{"formula": "linzhiite (iron disilicide)", "case": "Be-on-Fe substitution, 1 in 8", "xc": "PBEsol+SOC", "near-Fermi-level density of states (DOS, window half-width ≈ 0.4 eV) [states/eV per atom]": 0.403}
{"formula": "Ti7MoC4", "sg": "R3m", "case": "neutral Ti monovacancy (site 2 of 3), 24-atom cell", "xc": "r²SCAN", "near-Fermi-level density of states (DOS, window half-width ≈ 0.4 eV) [states/eV per atom]": 0.532}